Relaxed structures from a DFT study of the reaction SiH2I2* → SiHI2* + H* on Co/Si-terminated CoSi(100) precovered with 3.4 CH2CHCH2 per nm²

They can include metastable forms and reference structures, such as a clean host or a free molecule. Learned potentials proposed many of the starting structures, and made any amorphous part.

A slab (C12Co48H20Si48), relaxed in rev-vdW-DF2 with the first 48 atoms held:
128
Lattice="12.4992 0 0 -3.1248 9.3744 0 0 0 25" pbc="T T F"
Co 0 2.219 6
Co 6.25 2.219 6
Co 3.125 5.344 6
Co 9.374 5.344 6
Co 0 8.469 6
Co 6.25 8.469 6
Si 0.983 0 6.055
Si 7.232 0 6.055
Si 4.107 3.125 6.055
Si 10.357 3.125 6.055
Si 0.983 6.25 6.055
Si 7.232 6.25 6.055
Si 4.687 0.58 6.874
Si 10.937 0.58 6.874
Co 2.468 1.562 6.929
Co 8.718 1.562 6.929
Si 1.562 3.704 6.874
Si 7.812 3.704 6.874
Co -0.657 4.687 6.929
Co 5.593 4.687 6.929
Si -1.562 6.829 6.874
Si 4.687 6.829 6.874
Co 2.468 7.812 6.929
Co 8.718 7.812 6.929
Co 4.687 2.468 8.21
Co 10.937 2.468 8.21
Co 1.562 5.593 8.21
Co 7.812 5.593 8.21
Co -1.562 8.718 8.21
Co 4.687 8.718 8.21
Si 0.58 1.562 8.264
Si 6.829 1.562 8.264
Si 3.704 4.687 8.264
Si 9.954 4.687 8.264
Si 0.58 7.812 8.264
Si 6.829 7.812 8.264
Co 5.344 0 9.139
Co 11.594 0 9.139
Si 3.125 0.983 9.084
Si 9.374 0.983 9.084
Co 2.219 3.125 9.139
Co 8.469 3.125 9.139
Si 0 4.107 9.084
Si 6.25 4.107 9.084
Co -0.906 6.25 9.139
Co 5.344 6.25 9.139
Si 3.125 7.232 9.084
Si 9.374 7.232 9.084
Co 0.021 2.228 10.402
Co 6.279 2.239 10.421
Co 9.385 5.337 10.411
Co 3.142 5.362 10.423
Co 0.021 8.475 10.421
Co 6.253 8.482 10.418
Si 0.986 0.002 10.485
Si 4.115 3.149 10.473
Si 10.356 3.114 10.491
Si 0.989 6.242 10.503
Si 7.219 6.24 10.489
Si 4.106 9.373 10.506
Si 10.949 0.543 11.287
Si 4.718 0.57 11.295
Co 2.46 1.567 11.31
Si 1.573 3.673 11.347
Si 7.841 3.676 11.319
Co -0.651 4.645 11.32
Si -1.557 6.822 11.278
Si 4.694 6.815 11.333
Co 8.734 7.762 11.286
Co 8.736 1.529 11.385
Co 5.592 4.671 11.39
Co 2.467 7.794 11.396
Co 4.738 2.478 12.536
Co 10.992 2.422 12.559
Co 1.571 5.535 12.591
Co 7.835 5.576 12.569
Co -1.494 8.749 12.594
Co 4.687 8.71 12.597
Si 6.855 1.538 12.835
Si 0.608 1.575 12.846
Si 9.977 4.66 12.817
Si 0.621 7.776 12.822
Si 6.834 7.802 12.845
Si 3.707 4.655 12.869
Co -0.931 6.228 13.347
Co 8.539 9.268 13.337
Si 3.236 0.919 13.392
Si 9.468 7.155 13.431
Co 8.556 3.038 13.469
Co 5.375 6.193 13.486
Co 2.182 9.363 13.547
Si 9.542 0.834 13.607
Co 2.303 2.951 13.579
Si 6.393 3.991 13.597
Si 0.005 4.076 13.598
Si 3.213 7.107 13.641
C 9.033 3.591 15.409
C 5.219 5.415 15.438
C 5.92 6.63 15.445
C 4.639 0.258 15.518
C 9.305 1.051 15.521
C 8.488 2.3 15.477
C 1.302 2.781 15.466
C 0.06 3.618 15.478
H 10.103 3.727 15.537
C 5.885 4.082 15.45
C 2.616 7.32 15.483
C 2.656 8.812 15.477
C 2.563 3.375 15.574
H 7.007 6.638 15.564
H 1.589 6.937 15.582
H 1.189 1.714 15.68
H 7.43 2.184 15.724
H 5.19 3.276 15.701
H 8.448 4.465 15.69
H 4.175 5.43 15.734
H 3.623 9.269 15.705
H 4.755 1.294 15.84
H -0.809 3.03 15.791
H 2.593 4.448 15.769
H 5.415 7.532 15.794
H 0.551 9.173 15.772
H 8.798 0.212 16.014
H 10.295 1.192 15.982
H 3.395 2.798 15.972
H 0.154 4.504 16.125
H 6.724 4.05 16.156
H 3.247 6.887 16.274
